DFT results

According to LDA, the (10-10) face of Mg2Sn (magnesium stannide) (P-62m) (9.7-Å-thick slab) has a mean distance to the nearest neighbour of 3.030 Å, a distance between the film's outermost nuclei of 8.174 Å and a shortest distance between two atoms of 2.979 Å.
According to GGA-PBE, a neutral Mg vacancy in MgCdZn2O4 (P3m1) (32-atom cell) (remark: doubtful: the moment doesn't fit the electron count, so bands are partly filled on this k-mesh) has a net spin moment of the cell of 1.75 μB and a largest spin moment on one atom of 0.208 μB.
At the GGA-PBEsol level, a neutral Bi-site vacancy (V_Bi) in Bi2Al4O9 (Pbam) (cell size N_atoms = 30) shows a net spin moment of the cell of 1.007 μB and a largest spin moment on one atom of 0.394 μB.
At the PBE+D3(BJ) level, a 2D form of Ga2TeSe (R3m) (3-layer stack) shows a hole mass (harmonic mean over directions) of 1.209 m_e.